Formula & Space group & Case & Functional & Result \\
\hline
TaZn2 & Fd-3m & - & DFT-PBE & DOS within ~0.2 eV of E$_F$ 0.402 states/eV per atom \\
LaIrSi$_3$ & I4mm, No. 107 & (001) biaxial strain, ε = -1% & PW91 & DOS within ~0.2 eV of E$_F$ 0.319 states/eV per atom; strain energy per atom 2.448 meV/atom; half-trace of the in-plane stress tensor (compression negative) -2.214 GPa \\